Simulation summary

Calculations on amorphous Sc0.9Al0.1O1.5 on 4H-SiC with r²SCAN (remark: a learned potential made the glass) yield an insulator density of 3.614 g/cm³ and an insulator's optical permittivity of 4.056.